First-principles data

Task: estimate the r²SCAN with HSE06 band edges result for Mg_La in tetragonal LaBiCu₂O₂Se₂ (P4mm) (in the growth that favours it most).
Answer: formation energy in the 0 charge state with the Fermi level at the valence band maximum 0.95 eV and formation energy in the -1 charge state with the Fermi level at the valence band maximum 0.96 eV

Task: estimate the r²SCAN with HSE06 band edges result for Si_Ga in GaN (gallium mononitride) (in the growth that favours it most) (remark: further charges may be stable).
Answer: formation energy in the +1 charge state with the Fermi level at the valence band maximum -2.14 eV and formation energy in the 0 charge state with the Fermi level at the valence band maximum 1.03 eV